Simulation summary

When the (010) surface of Ga3AsBi2 (#44) (film thickness 19.4 Å) is calculated with GGA-PBEsol, the density of electronic states g(E) within roughly 0.2 eV on either side of the Fermi level is 0.043 states/eV per atom. When the (100) surface of SrCaO4 (#97) (film thickness 7.3 Å) is calculated with GGA-PBE (remark: doubtful: it includes the strain energy of another functional's geometry), the surface energy σ is 0.90 J/m². When the (010) surface of Ga4PAs3 (#8) (film thickness 8.0 Å) is calculated with MS2, the IP is 5.28 eV. We ran TASK on Y2O2Se (#139) (remark: doubtful) and found that its m_e* is 5.92 mₑ. When WNbSe4 (#8) is calculated with rev-vdW-DF2, the density of electronic states g(E) within roughly 0.2 eV on either side of the Fermi level is 0.526 states/eV per atom. We ran GGA-PBEsol on the (010) surface of Ga3PAs2 (#44) (film thickness 5.9 Å) and found that its electron affinity is 4.93 eV. When the (11-20) surface of AlInO3 (#161) (film thickness 7.7 Å) is calculated with GGA-PBEsol, the electron affinity is 4.85 eV. When the (11-20) surface of Al2NP (#156) (film thickness 7.0 Å) is calculated with HSE06 hybrid DFT, the computed energy gap is 2.41 eV. When Ti5Ge3 (#193) is calculated with DFT-LDA, the density of electronic states g(E) within roughly 0.4 eV on either side of the Fermi level is 0.730 states/eV per atom. When the (10-10) surface of ZnCo (#194) (film thickness 9.0 Å) is calculated with GGA-PBE, the work function is 4.46 eV. We ran rSCAN on Sr2TeSe (#123) (remark: doubtful: it includes the strain energy of another functional's geometry) and found that its energy relative to the composition-weighted average of SrTe and SrSe in their Fm-3m forms is 42.85 meV atom⁻¹. When the (11-20) surface of YLaO3 (#164) (film thickness 5.6 Å) is calculated with GGA-PBE (remark: doubtful: it includes the strain energy of another functional's geometry), the surface energy σ is 1.16 J/m². When TiHfSr2O6 (#225) is calculated with vdW-DF-C09, the mean atomic volume is 12.8 Å³/atom. When W4VGe3Si7 (#8) is calculated with DFT-LDA (remark: doubtful: the average over energy may be far from the value at the Fermi level itself, and can even change the other way), the density of electronic states g(E) within roughly 0.4 eV on either side of the Fermi level is 0.250 states/eV per atom. We ran DFT-LDA on the neutral B vacancy (VB) in a sheet of BN (32-site supercell, μ_N at the N-rich limit) (remark: doubtful: it includes the strain energy of another functional's geometry) and found that its formation energy is 7.43 eV. When the (10-10) surface of FeNi (#166) (film thickness 3.6 Å) is calculated with DFT-LDA, the magnetic moment per atom is 1.76 Bohr magnetons per atom. When the (110) surface of chalcopyrite SnCdAs2 (#122) (film thickness 6.5 Å) is calculated with r2SCAN meta-GGA, the computed energy gap is 0.55 eV. Measurements on bulk SnCdAs2 (chalcopyrite, I-42d) find a band gap of 0.26 eV. We ran GGA-PBEsol on Ga2NAs (#156) and found that its a-axis lattice constant is 3.585 Å and its c-axis lattice parameter is 11.91 Å. We ran GGA-PBEsol on Ta3CN2 (Ama2) (remark: doubtful: it includes the strain energy of another functional's geometry) and found that its heat of formation is -1.17 eV per atom. We ran r2SCAN meta-GGA on the (110) surface of PtMg2Li (#225) (film thickness 4.5 Å) and found that its density of electronic states g(E) within roughly 0.2 eV on either side of the Fermi level is 0.512 states/eV per atom. We ran HSE06@PBE on the (11-20) surface of ZnMgO2 (#156) (film thickness 6.6 Å) and found that its computed energy gap is 3.78 eV. As measured, Mg0.5Zn0.5O (alloy) has a band gap of 4.5 eV (film). When HfVPt5NiSi8 (Pm) is calculated with DFT-LDA, the density of electronic states g(E) within roughly 0.4 eV on either side of the Fermi level is 0.440 states/eV per atom. When a Sb-for-Si substitution (SbSi) (site 2 of 3) in Pd4GeSi3 (#6) ((010) biaxial strain ε_∥ = -3% (ordered-cell indexing), 8.33% Sb) is calculated with revPBE, the density of electronic states g(E) within roughly 0.4 eV on either side of the Fermi level is 0.282 states/eV per atom. When In5Al3N4P4 (#8) is calculated with DFT-LDA, the heat of formation is -0.30 eV per atom. We ran HSEsol on the (100) surface of PtPdS2 (#10) (film thickness 15.3 Å) (remark: doubtful: the step to a band edge, which was taken from another method's bands, may not hold here) and found that its computed E_g (direct) is 1.145 eV. We ran DFT-LDA on the (110) surface of K (#229) (film thickness 11.1 Å) (remark: doubtful: it includes the strain energy of another functional's geometry) and found that its surface energy σ is 0.13 J/m². Experiment gives K (bcc, Im-3m) a mean surface energy of 0.149 J/m². We ran GGA-PBE on the (010) surface of Bi4PO4Cl (#12) (film thickness 7.8 Å) and found that its surface energy σ is 0.45 J/m². When a P-for-O substitution (PO) in tetragonal GeO2 (1 of 16 replaced) is calculated with GGA-PBE, the a-axis lattice constant is 4.641 Å, the c-axis lattice parameter is 2.955 Å, the mean dopant–neighbour distance over the 3 closest atoms is 2.217 Å and the relative change in volume per atom is 8.424 %. When a (110)-oriented film of Nb (thickness ≈ 12 Å, Ta substituted for the outermost Nb) is calculated with GGA-PBE, the density of electronic states g(E) within roughly 0.2 eV on either side of the Fermi level is 1.570 states/eV per atom. We ran SevenNet-0 (machine-learned potential) on PbMgSSe (#160) and found that its bulk modulus K is 59 GPa. When B2 RhAl is calculated with GGA-PBEsol (remark: doubtful), the density of electronic states g(E) within roughly 0.4 eV on either side of the Fermi level is 0.300 states/eV per atom. When the (100) surface of AlVLi2O4 (#59) (film thickness 6.0 Å) is calculated with r2SCAN+D3(BJ), the largest atomic spin magnetic moment is 1.441 μB.